First-principles data

Compound & Space group & Case & Theory & Remark & Result \\
\hline
amorphous mixed oxide of indium, gallium and zinc in the atomic proportions 2:1:1 & - & O atom (neighbours Zn at 1.87 Å (which has 4 O), In at 2.16 Å (6 O), In at 2.25 Å (5 O), In at 2.26 Å (5 O); 2.75 Å from the defect) at an O vacancy (charge +2; the missing O was bonded to 3 In and 1 Zn; nearest metals In at 2.2 Å, In at 2.2 Å, In at 2.4 Å, Zn at 2.9 Å and In at 3.6 Å) & r2SCAN ΔSCF & not checked against measurements; a learned potential made the glass; includes a lasting rearrangement of the glass; without the cell's charged background, about 0.2 eV higher per unit of positive charge & O 1s core-level shift (CLS) from the mean O binding energy in the pristine film 0.60 eV \\
α-cristobalite SiO2(101) with 4.9 single silanols per nm² & - & O atom (in BClHO; bonded to H and B; accepting an H bond from O, donating an H bond to O) of the adsorbed product of the step O-BCl2* + H2O → O-BCl(OH)* + HCl (earlier: BCl3 binds at O-H and loses Cl as HCl), coverage 0.61 per nm² & r2SCAN ΔSCF on r2SCAN+rVV10 geometries & not checked against measurements; the product may have lower forms & E$_B$(O 1s) − E$_B$(O 1s of O bonded to 2 H in gas-phase H$_2$O) -1.13 eV; O 1s CLS in the initial-state approximation, relative to O bonded to 2 H in an isolated H$_2$O molecule 0.91 eV; final-state contribution to the O 1s core-level shift relative to O bonded to 2 H in gas-phase H$_2$O -2.04 eV \\
amorphous mixed oxide of indium, gallium and zinc in the atomic proportions 3:1:2 & - & O atom (neighbours Ga at 1.85 Å (which has 4 O), In at 2.03 Å (5 O), In at 2.08 Å (5 O); 3.81 Å from the defect) at interstitial H (charge -1; as H on metal; nearest metals Zn at 1.7 Å, In at 1.9 Å, Ga at 2.4 Å, Zn at 3.2 Å and In at 3.3 Å) & LAK ΔSCF on r2SCAN geometries & not checked against measurements; a learned potential made the glass; usually not the lowest form at this charge; without the cell's charged background, about 0.2 eV higher per unit of positive charge & O 1s core-level shift (CLS) from the mean O binding energy in the pristine film 0.14 eV \\
ordered Hf$_{0.5}$Zr$_{0.5}$O$_2$ & Pc & substitutional fluorine impurity at the oxygen site (F$_{O}$), polar orthorhombic phase, Hf and Zr in alternate (001) planes, charge +1, on the O site with 2 Hf at 2.04 to 2.13 Å and 1 Zr at 2.17 Å, atom: O with 2 Hf at 2.11 to 2.14 Å and 2 Zr at 2.17 to 2.30 Å, 4.2 Å from the defect & r2SCAN ΔSCF & such values missed their lab check & O 1s core-level shift relative to the same site in the perfect crystal 0.37 eV; O 1s core-level shift with respect to the site-averaged pristine bulk value 0.58 eV; initial-state contribution to the O 1s core-level shift relative to the same site in the perfect crystal 0.33 eV; final-state contribution to the O 1s core-level shift relative to the same site in the perfect crystal 0.04 eV \\
amorphous oxide of In and Zn in the atomic ratio 1:5 & - & O atom (neighbours Zn at 1.95 Å (which has 4 O), Zn at 1.96 Å (4 O), Zn at 2.00 Å (2 O), Zn at 2.24 Å (5 O); 3.77 Å from the defect) at an O vacancy holding one H (charge -1; as H on metal; the missing O was bonded to 4 Zn; nearest metals Zn at 1.8 Å, Zn at 1.9 Å, Zn at 2.2 Å, Zn at 2.8 Å and Zn at 3.4 Å) & LAK ΔSCF on r2SCAN geometries & not checked against measurements; a learned potential made the glass; it may ionize in a larger cell; metals trap two of the electrons, and in HSE06 such forms are almost never as stable as charge +1; without the cell's charged background, about 0.2 eV higher per unit of positive charge & O 1s core-level shift (CLS) from the mean O binding energy in the pristine film -0.84 eV \\
amorphous oxide of In and Zn in the atomic ratio 5:1 & - & O atom (of a hydroxyl; neighbours In at 2.27 Å (which has 5 O), In at 2.39 Å (6 O), In at 2.43 Å (6 O); H at 0.976 Å; 0.98 Å from the defect) at interstitial H (charge +1; as a hydroxyl; nearest metals In at 2.4 Å, In at 2.5 Å, In at 2.6 Å, In at 2.8 Å and In at 3.3 Å) & HSE06 ΔSCF on r2SCAN geometries & a learned potential made the glass; without the cell's charged background, about 0.2 eV higher per unit of positive charge & O 1s core-level shift (CLS) from the mean O binding energy in the pristine film 1.26 eV \\
In$_2$O$_3$ with an amorphous structure & - & O atom (neighbours In at 2.10 Å (which has 6 O), In at 2.12 Å (6 O), In at 2.17 Å (6 O), In at 2.21 Å (5 O)), defect-free, quenched sample 1 & HSE06 ΔSCF on r2SCAN geometries & not checked against measurements; a learned potential made the glass & O 1s core-level shift (CLS) from the mean O binding energy in the pristine film 0.52 eV \\
amorphous mixed oxide of indium, gallium and zinc in the atomic proportions 10:1:1 & - & O atom (neighbours In at 2.11 Å (which has 5 O), In at 2.15 Å (5 O), In at 2.18 Å (6 O), In at 2.35 Å (6 O)), defect-free, quenched sample 4 & HSE06 ΔSCF on r2SCAN geometries & not checked against measurements; a learned potential made the glass & O 1s core-level shift (CLS) from the mean O binding energy in the pristine film -0.38 eV \\
SiO2 on Si0.75Ge0.25(001) strained to Si & - & O atom (bonded to 2 Si at 1.57 to 1.74 Å with an angle of 152°; 3.2 Å from the defect's centre; 2.2 Å into the amorphous SiO2 from the interface) at interstitial H (charge -1; 4.3 Å into the amorphous SiO2 from the interface) in a stack & PBEsol ΔSCF on HSE06 geometries & atoms' shifts narrowly missed their lab check; one small model of the interface; the alloy is an ordered stand-in & ΔE$_B$(O 1s) referenced to the average line position inside the a-SiO$_2$ layer without the defect -2.15 eV; initial-state (IS) core-level shift ΔE$_{IS}$ of O 1s, with the mean binding energy inside the defect-free amorphous SiO$_2$ taken as zero -1.69 eV; final-state contribution to the O 1s core-level shift relative to the mean line inside defect-free amorphous SiO$_2$ -0.46 eV \\
bare Ru(0001) & - & O atom (bonded to 3 Ru of the surface) of adsorbed atomic O, coverage 0.99 per nm² & PBEsol ΔSCF on r2SCAN+rVV10 geometries & not checked against measurements & E$_B$(O 1s) + Φ(adsorbate-free surface) − E$_B$(O 1s of O bonded to 2 H in gas-phase H$_2$O) -4.08 eV \\
zinc-blende Si$_{0.5}$Ge$_{0.5}$ & - & oxygen–hydrogen complex (O$_{i}$–H$_{i}$), an ordered alloy, charge -1, atom: O with 1 Si at 1.64 Å and 1 Ge at 1.83 Å, part of the defect & HSE06 ΔSCF on r2SCAN geometries & such values missed their lab check; one k-point can split like atoms by about 0.3 eV & O 1s core-level binding energy shift relative to interstitial O in charge state 0 -0.50 eV \\
a-InGaZnO$_4$ cooled at a rate of 270 × 10¹² K/s & - & O atom (neighbours In at 2.18 Å (which has 5 O), In at 2.22 Å (5 O), In at 2.26 Å (6 O), In at 2.27 Å (5 O)), defect-free, quenched sample 8 & HSE06 ΔSCF on r2SCAN geometries & not checked against measurements; a learned potential made the glass & O 1s core-level shift (CLS) from the mean O binding energy in the pristine film -0.30 eV \\
a-SiO$_2$ between two Ru(0001) contacts (1.1 extra O/nm²) & - & O atom (bonded to 2 Si at 1.62 to 1.67 Å with an angle of 127°; 2.6 Å from the defect's centre; 4.1 Å into the amorphous SiO2 from the electrode's outer plane) at an O vacancy (3.8 Å into the amorphous SiO2 from the electrode's outer plane) in a stack & PBEsol ΔSCF on r2SCAN geometries & atoms' shifts narrowly missed their lab check; one small model of the interface; the shift's zero is unsure by a few tenths of an eV & shift in the oxygen 1s core-electron binding energy from its mean between 3 and 5.5 Å from the metal in defect-free amorphous SiO$_2$ 0.04 eV; O 1s core-level shift in the initial-state approximation, referenced to the average over sites 3–5.5 Å from the metal in defect-free a-SiO$_2$ 0.01 eV; O 1s core-level shift due to final-state effects, taking as reference the mean line 3 to 5.5 Å from the metal in the defect-free amorphous SiO$_2$ layer 0.03 eV \\
bare Mo(110) & - & O atom (in C10H14CuO4; bonded to C, and to 2 Mo of the surface; O-C 1.45 Å, O-surface Mo 2.10 to 2.18 Å) of the adsorbed product of the step Cu(acac)2 → Cu(acac)* + acac*, coverage 0.89 per nm² & RPBE ΔSCF on r2SCAN+rVV10 geometries & not checked against measurements; the product may have lower forms & E$_B$(O 1s) + Φ(adsorbate-free surface) − E$_B$(O 1s of O bonded to 2 H in gas-phase H$_2$O) -4.34 eV \\
amorphous mixed oxide of indium, gallium and zinc in the atomic proportions 4:1:1 & - & O atom (neighbours Ga at 1.88 Å (which has 5 O), Ga at 1.94 Å (5 O), Zn at 2.13 Å (6 O), In at 2.49 Å (6 O)), defect-free, quenched sample 2 & HSE06 ΔSCF on r2SCAN geometries & not checked against measurements; a learned potential made the glass & O 1s core-level shift (CLS) from the mean O binding energy in the pristine film -0.12 eV \\
amorphous oxide of In and Zn in the atomic ratio 1:3 & - & O atom (neighbours Zn at 1.86 Å (which has 4 O), Zn at 1.91 Å (4 O), Zn at 1.98 Å (4 O); 3.08 Å from the defect) at an O vacancy holding one H (charge +1; as H on metal; the missing O was bonded to 1 In and 3 Zn; nearest metals Zn at 1.9 Å, In at 2.1 Å, Zn at 2.3 Å, Zn at 2.8 Å and Zn at 3.2 Å) & LAK ΔSCF on r2SCAN geometries & not checked against measurements; a learned potential made the glass; without the cell's charged background, about 0.2 eV higher per unit of positive charge & O 1s core-level shift (CLS) from the mean O binding energy in the pristine film -0.47 eV \\
amorphous oxide of Ga and Zn in the atomic ratio 2:1 & - & O atom (neighbours Ga at 1.79 Å (which has 4 O), Ga at 1.82 Å (5 O); 3.53 Å from the defect) at an O vacancy holding one H (charge -1; as H on metal; the missing O was bonded to 2 Ga and 2 Zn; nearest metals Ga at 1.1 Å, Ga at 1.7 Å, Zn at 2.5 Å, Ga at 3.2 Å and Zn at 3.4 Å) & r2SCAN ΔSCF & not checked against measurements; a learned potential made the glass; metals trap two of the electrons, and in HSE06 such forms are almost never as stable as charge +1; includes a lasting rearrangement of the glass; without the cell's charged background, about 0.2 eV higher per unit of positive charge & O 1s core-level shift (CLS) from the mean O binding energy in the pristine film -1.00 eV \\
layer of (001)-oriented m-HfO$_2$ with an amorphous SiO$_2$ underlayer & - & O atom (bonded to 2 Hf at 1.91 to 1.99 Å with an angle of 158°; 2.6 Å from the defect's centre; 0.6 Å into the monoclinic HfO2 from the interface) at an O vacancy with added 2 H (charge -2; 1.2 Å into the monoclinic HfO2 from the interface) in a stack & HSE06 ΔSCF & atoms' shifts narrowly missed their lab check; one small model of the interface & O 1s XPS peak shift on the binding-energy scale, measured from the mean position inside the defect-free monoclinic-phase HfO$_2$ -1.71 eV \\
HfO$_2$/nitrided SiO$_2$/Si(001) & - & O atom (bonded to 4 Hf at 2.06 to 2.47 Å; 3.6 Å into the amorphous HfO2 from the SiO2/HfO2 interface nearest the channel's upper face) in a stack & HSE06 ΔSCF & atoms' shifts narrowly missed their lab check; one small model of the interface; includes this model's interface dipole & O 1s CLS (ref. mean BE inside a-SiO$_2$ on the upper channel surface) -1.15 eV \\
bare (111)-oriented rhodium surface & - & O atom (in ClMoO2; bonded to Mo, and to Rh of the surface; one of 2 alike) of the adsorbed product of the step MoO2Cl2 → MoO2Cl* + Cl*, coverage 1.01 per nm² & PBEsol ΔSCF on r2SCAN+rVV10 geometries & not checked against measurements; the product may have lower forms & O 1s BE shift (after adding the work function of the surface without adsorbates, reference: O attached to Mo in MoO$_2$Cl$_2$ vapor) -3.06 eV \\
wurtzite OZn & - & vacancy–copper complex (v$_{O}$–Cu$_{Zn}$), charge +1, atom: O with 1 Cu at 1.88 Å and 3 Zn at 1.93 to 1.98 Å, 1.9 Å from the defect & r2SCAN ΔSCF & such values missed their lab check & binding-energy shift of the O 1s photoemission peak from its position in the defect-free material 0.19 eV; initial-state O 1s binding-energy shift with respect to the pristine crystal 0.33 eV; final-state term of the O 1s CLS (referenced to the defect-free bulk) -0.14 eV \\
amorphous oxide of In and Zn in the atomic ratio 1:1 & - & O atom (neighbours Zn at 1.92 Å (which has 4 O), Zn at 1.92 Å (4 O), In at 2.24 Å (5 O), In at 2.44 Å (6 O)), defect-free, quenched sample 2 & r2SCAN ΔSCF & not checked against measurements; a learned potential made the glass & O 1s core-level shift (CLS) from the mean O binding energy in the pristine film 0.17 eV \\
monoclinic HfO$_2$(010) slab contacted on both sides by TiN(001) & - & O atom (bonded to 2 Hf at 1.95 to 1.97 Å with an angle of 108°; 2.7 Å from the defect's centre; 4.3 Å into the monoclinic HfO2(010) from the electrode's outer plane) at interstitial O (2.1 Å into the monoclinic HfO2(010) from the electrode's outer plane) in a stack & PBEsol ΔSCF on r2SCAN geometries & atoms' shifts narrowly missed their lab check; one small model of the interface; the stack has a lower, rebuilt form; includes a wider rearrangement of the stack; atoms move off their sites; the shift's zero is unsure by a few tenths of an eV & O 1s binding energy shift referenced to the average in defect-free monoclinic HfO$_2$(010) at 3–5.5 Å from the metal -1.14 eV; initial-state part of the O 1s XPS chemical shift, measured from the mean line position 3–5.5 Å away from the metal in (010)-oriented monoclinic HfO$_2$ with the defect absent -1.09 eV; final-state binding-energy shift ΔE$_{final}$ of O 1s w.r.t. the site average in pristine m-HfO$_2$(010) at a distance of 3 to 5.5 Å from the metal -0.05 eV \\
bare CoSi2(111), ending in a Si-Co-Si trilayer & - & O atom (bonded to H and C) of intact adsorbed EtCOOH, coverage 0.91 per nm² & PBEsol ΔSCF on r2SCAN+rVV10 geometries & not checked against measurements; at best metastable, as a reacted form is lower & core-level O 1s binding-energy shift (relative to O bonded to H and C in gaseous EtCOOH, after adding the adsorbate-free surface's work function) -1.41 eV \\